r2SCAN+D3(BJ)-ATM predicts that a substitutional Ta impurity at the Al site in Pt₂CuAl intermetallic (space group P4/mmm, no. 123) (sublattice concentration 1/8) has a substitutional energy of 0.94 eV.
PBEsol predicts that Al substituting for Sn (site 1 of 3) in LaPtSn2 (space group P21/m) (1 in 16) has a substitutional energy of -0.14 eV.
r²SCAN gives a substitutional Hg impurity at the Na site in sodium thallium oxide NaTlO₂ (space group P6₃/mmc, no. 194) (sublattice concentration 1/8) a substitutional energy of 2.89 eV.
r²SCAN gives Sc substituting for Al in Fe3Al (space group Fm-3m) (1 in 8) a substitutional energy of 0.89 eV.
r2SCAN+rVV10+SOC predicts that In substituting for Zn (next to 2 Pt and 1 Zn) in Y2PtZn3 (space group Pmm2) (1 in 24) (remark: doubtful: it includes the strain energy of another functional's geometry) has a substitutional energy of 0.12 eV.
SOGGA11 predicts that a substitutional P impurity at the S site (site 2 of 4) in Hf₂S₂SeTe (space group P1, no. 1) (sublattice concentration 1/8) (remark: doubtful: it includes the strain energy of another functional's geometry) has a substitutional energy of 2.51 eV.
PET-OMat-S (machine-learned potential) predicts that Ni substituting for Si in Sc5Si3 (space group P63/mcm) (1 in 12) has a substitutional energy of 1.48 eV.
PBEsol predicts that a substitutional Sb impurity at the Sn site in A15 Nb₃Sn (space group Pm3̄n, no. 223) (sublattice concentration 1/8) has a substitutional energy of -0.47 eV.
r2SCAN+rVV10 predicts that a substitutional Sn impurity at the Pb site (4-fold site) in Pb₇F₁₂Br₂ (space group P6̄, no. 174) (sublattice concentration 1/14) has a substitutional energy of 0.52 eV.
HSE06 gives a substitutional Al impurity at the Ga site in Ir₇Ga intermetallic (space group Fm3̄m, no. 225) (sublattice concentration 1/4) a substitutional energy of -1.28 eV.
HSE06 predicts that Cl substituting for O (next to 2 Ir and 1 Ru) in RuIrO4 (space group Cmmm) (1 in 16) has a substitutional energy of 2.74 eV.
PBEsol gives a substitutional P impurity at the Se site in rubidium sodium tantalum selenide RbNa₂TaSe₄ (space group I4̄2m, no. 121) (sublattice concentration 1/16) (remark: doubtful: the cells may differ in a second way, such as a distortion that only some of them made, so their differences needn't come from the stated change) a substitutional energy of 2.44 eV.